Calculated properties

Formula  Space group  Functional  Remark  Result
orthorhombic Au1 La2 Mg4 Ni1  Amm2  r²SCAN  -  resistivity times mean free path along worst axis 31.1 ×10⁻¹⁶ Ω m²
MnSeO4·5H2O  P-1  HSE06  -  sizes of the largest moments within atomic spheres (Mn) 4.28 μB
hexagonal Mg1 Zn3 Zr5  P6₃/mcm  r²SCAN  -  plasma frequency 1.53 eV; rms Fermi velocity 2.03 ×10⁵ m/s; resistivity times mean free path 46.7 ×10⁻¹⁶ Ω m²; lowest plasma frequency 1.32 eV; highest plasma frequency 1.88 eV; resistivity times mean free path along best axis 31.9 ×10⁻¹⁶ Ω m²
tetragonal Ag2 F8 Hg1  P4/mcc  r2SCAN+SOC  -  r2SCAN gap with the coupling 1.41 eV
rhombohedral La4 P3  R3̄m  r2SCAN+rVV10  -  log moment slope with log volume -2.43; hydrostatic bulk modulus 50.9 GPa
rhombohedral Ho1 Te2 Tl1  R3̄m  r2SCAN+rVV10 shifted to the HSE06 gap  -  refractive index at long wavelengths 2.97; electronic permittivity 8.84; refractive index at 589 nm 3.40; birefringence at long wavelengths 0.081; birefringence at 589 nm 0.082; onset of direct absorption at 1 per μm 2.50 eV
orthorhombic Au2 O16 S4 Zn1  Fdd2  r²SCAN  -  electron density of states mass 19 m_e; effective density of conduction states at 300 K 2.1e+21 per cm³; distance to the next conduction band 0.00 eV; hole mass 14 m_e; hole density of states mass 8.5 m_e; effective density of valence states at 300 K 6.3e+20 per cm³
SrPt5Au7  Imm2  r²SCAN  -  interband ε2 (3 eV) 11; interband ε2 (5 eV) 5.8
RuRhPt  Imm2  r²SCAN  -  colour CIELAB (L*) 91; colour CIELAB (a*) -1; colour CIELAB (b*) 2; colour CIELAB (C*) 2
Mn2Ru  Fd-3m  r²SCAN  -  interband ε2 (0.5 eV) 95; interband ε2 (0.75 eV) 56; interband ε2 (1 eV) 45; interband ε2 (1.25 eV) 40; interband ε2 (1.5 eV) 34; interband ε2 (2 eV) 34
orthorhombic Nb5 Ru1 Ta2  Pbam  r²SCAN  -  electrons per atom (filled shells, Ta 5d) 3.9; band centre from the Fermi level (filled shells, Ta 5d) -1.96 eV; electrons per atom (filled shells, Nb 4d) 4.2; band centre from the Fermi level (filled shells, Nb 4d) -1.84 eV; electrons per atom (filled shells, Ru 4d) 7.2; band centre from the Fermi level (filled shells, Ru 4d) -2.80 eV
monoclinic Nb4 Rh1 W1  P2/m  r²SCAN  -  plasma frequency 4.00 eV; rms Fermi velocity 3.71 ×10⁵ m/s; resistivity times mean free path 12.6 ×10⁻¹⁶ Ω m²; lowest plasma frequency 3.70 eV; highest plasma frequency 4.15 eV; resistivity times mean free path along best axis 11.7 ×10⁻¹⁶ Ω m²
Ba2Mg3Ag2  C2/m  r²SCAN  -  nearest neighbours (Mg–Ag) 2.89 Å; nearest neighbours (Ba–Ag) 3.36 Å
tetragonal Hf2 In1 Ta1  P4/mmm  r²SCAN  -  interband ε2 (0.5 eV) 26; interband ε2 (0.75 eV) 26; interband ε2 (1 eV) 23; interband ε2 (1.25 eV) 19; interband ε2 (1.5 eV) 16; interband ε2 (2 eV) 17
orthorhombic Ir1 Nb14 Ta1  Cmmm  r²SCAN  -  width of hyperbolic range 0.00 eV; mean interband ε2 from 800 to 2500 nm 38
tetragonal Pt1 Ru1 Ta2  I4/mmm  r²SCAN  -  volume 15.9 Å³/atom
Cs3Dy3HfS8  R-3m  r2SCAN+rVV10  -  electron density of states mass 0.55 m_e; effective density of conduction states at 300 K 1e+19 per cm³; distance to the next conduction band 0.33 eV; hole mass 0.88 m_e; hole density of states mass 2.1 m_e; effective density of valence states at 300 K 7.5e+19 per cm³
rhombohedral Ca3 Na1 O6 Rh1  R3̄c  r²SCAN  -  quadrupole coupling size (Ca) 2.70 MHz; highest NQR line (Ca) 0.571 MHz; field gradient Vzz (Rh) 14.1 ×10²¹ V/m²; field gradient's asymmetry (Rh) 0.25; field gradient Vzz (O) 8.93 ×10²¹ V/m²; field gradient's asymmetry (O) 0.33
orthorhombic Bi1 Sb1 Se3  Pnma  HSE06  -  calculated band gap 1.39 eV
rhombohedral Sc3 Y2  R3̄m  r²SCAN  -  unscreened plasma energy of free electrons 2.64 eV; least unscreened plasma energy over polarisations 2.54 eV; lowest plasmon 12.37 eV; plasmonic quality −ε1/ε2 at 633 nm 0.13; sunlight absorbed by an opaque piece 47 %; daylight through a 10 nm film 35 %
tetragonal Fe1 Pt2 Ti1  I4/mmm  r²SCAN  metallic, and in good metals electrons carry most of the heat  electronic thermal conductivity by Wiedemann Franz at 300 K (PBEsol) 56 W/(m K); bulk over shear modulus 2.04; longitudinal sound speed 5.05 km/s; transverse sound speed 2.75 km/s; mean sound speed 3.07 km/s; Debye temperature 375 K; minimum lattice thermal conductivity 0.99 W/(m K)
orthorhombic Ag1 La1 Zn3  Cmcm  r²SCAN  -  colour CIELAB (L*) 82; colour CIELAB (a*) -4; colour CIELAB (b*) 5; colour CIELAB (C*) 6
tetragonal Pd4 Pt1 Zn5  P4/mmm  r²SCAN  -  states at Fermi level with spin-orbit coupling 0.20 per eV per atom
monoclinic Cr4 Ga1 V1  C2/m  r²SCAN  -  plasma frequency 2.82 eV; rms Fermi velocity 3.07 ×10⁵ m/s; resistivity times mean free path 22.1 ×10⁻¹⁶ Ω m²; lowest plasma frequency 1.59 eV; highest plasma frequency 3.83 eV; resistivity times mean free path along best axis 13.3 ×10⁻¹⁶ Ω m²